DFT results

1. BiTeSe (C2/m): r2SCAN and r2SCAN+rVV10 optical permittivity ε$_{opt}$ 19.1, ionic part of the relative permittivity 33.1, optical index n 4.37, birefringence δ 0.901, R (below E$_g$) 0.394, electronic part of the polarisability (α$_{el}$) 19.1 Å³ per formula unit
2. K$_2$BaCr$_2$O$_8$ (R$\bar{3}$m): r²SCAN optical permittivity ε$_{opt}$ 3.07, optical index n 1.75, birefringence δ 0.075, R (below E$_g$) 0.075, electronic part of the polarisability (α$_{el}$) 19.7 Å³ per formula unit, highest polar longitudinal optical phonon frequency 986 cm-1